MgMnTe₂ (space group P4̄m2, #115) (gap: HSE06, wavelength: 589, thickness: 500) was studied in an independent-particle absorption spectrum (r2SCAN+rVV10, shifted to HSE06's gap), where its computed height of the onset of absorption above the band gap equals 0.05 eV, its refractive index at 589 nm equals 2.54 and its birefringence at 589 nm equals 0.044. Within r²SCAN, K₃InP₂ (space group Ibam, #72) is found to have a density of 2.58 g/cm³, an energy above competing phases of -23 meV/atom and a cohesive energy of 2.49 eV/atom. When it is measured, the density is 2.58 g/cm³ (orthorhombic, X-ray density). Within r²SCAN, Y₄HfN₅(101̄7) (space group R3̄m, #166) is found to have a surface energy of 1.50 J/m2. Within r²SCAN, Er₄Cu₅P₇ (space group I4̄2m, #121) is found to have a volume of 16.4 Å³/atom. Within the RPA on formation and cohesion (on r2SCAN's orbitals), FeCo₆ (space group C2/m, #12) (remark: from ferromagnetic hcp Co) is found to have a formation energy by the RPA of -0.01 eV per atom. La₃YO₆ (space group Ia3̄, #206) was studied in HSE, where its computed least direct gap equals 4.80 eV, its density equals 5.75 g/cm³ and its energy above competing phases equals 21 meV/atom. Within r2SCAN+rVV10, FeCd₁₁As₂₄ (space group C222, #21) is found to have an energy of formation of -0.09 eV/atom. The (11-20) surface of HgIn4P4S (space group R3m) was studied in r²SCAN, where its surface energy equals 0.62 J/m2. Within r²SCAN, BaSr₃O₄ (space group Pm3̄m, #221) is found to have an energy of formation of -2.88 eV/atom. indium monoantimonide-IV(001) (space group Cmcm, #63) was studied in r²SCAN (remark: on the second side of (001), O next to In, H to Sb), where its barrier to splitting adsorbed H2O in r2SCAN equals 1.35 eV, its barrier to splitting gaseous H2O in r2SCAN equals 1.00 eV, its energy of H2O's fragments side by side in r2SCAN equals 0.95 eV and its transition-state energy for splitting H2O in r2SCAN equals 0.997 eV. Rh_Si in elemental silicon was studied in r2SCAN, against HSE06's band edges, where its defect's donor level, below the conduction-band bottom equals 0.61 eV, its defect's acceptor level, above the valence-band top equals 0.92 eV and its defect's deepest level, from the nearer band edge equals 0.54 eV. Within r2SCAN+rVV10, BaSb₃ (space group C2/m, #12) is found to have a density of 6.00 g/cm³, an energy above competing phases of -18 meV/atom, a cohesive energy of 3.35 eV/atom and a states at Fermi level of 0.12 per eV per atom. Y₃Cu₄ScW₈O₃₂ (space group C2, #5) was studied in HSE, where its net moment equals 0.00 μB/atom. K2Se2O7 (space group C2/c) was studied in r2SCAN+rVV10, where its volume equals 15.9 Å³/atom. Within r²SCAN, Ba₁₁In₆O₃(001) (space group I4/mcm, #140) is found to have a surface energy of 0.50 J/m2. Pt₂GeBi₃ (space group P2₁, #4) was studied in r²SCAN, where its bulk modulus equals 98 GPa. Within r²SCAN, BaPdIn₂Ge(112) (space group I4mm, #107) (remark: on the Pd side of (112), O next to Ba and In, H to Ba and Pd) is found to have a barrier to splitting adsorbed H2O in r2SCAN of 0.90 eV, a barrier to splitting gaseous H2O in r2SCAN of 0.25 eV and a transition-state energy for splitting H2O in r2SCAN of 0.251 eV. Within HSE, Si₂SeS (space group Pmc2₁, #26) is found to have a computed least direct gap of 1.44 eV. Within G0W0 from r2SCAN (with r2SCAN's spin-orbit coupling added), AgCd₂InS₄ (space group Cm, #8) is found to have a computed least direct gap by G0W0 with spin-orbit coupling of 1.28 eV and a computed excess of the least direct gap over the band gap by G0W0 with spin-orbit coupling of 0.00 eV. Sr3Co2O6 (space group R-3c) was studied in HSE, where its computed least direct gap equals 2.68 eV. Within r2SCAN, for its lowest face, YGaN₂ (space group Pna2₁, #33) is found to have a surface energy of 1.30 J/m² and an ionisation energy of the face of 3.57 eV. Within r²SCAN, Oᵢ in ZnBe₃O₄ (space group I4̄2m, #121) is found to have a binding energy of one added O atom of -2.64 eV, a volume that one added O atom takes up of 9.0 Å³ and a change of the cell's net moment with one O atom added of 0.00 μB. Within r2SCAN+U, Sr₅Mn₅O₁₃ (space group P4/m, #83) is found to have a net moment of 0.00 μB/atom. Within BEEF-vdW, on RPBE's structures, ScMoB₂(001) (space group Amm2, #38) is found to have an adsorption energy of O by BEEF-vdW of -2.69 eV.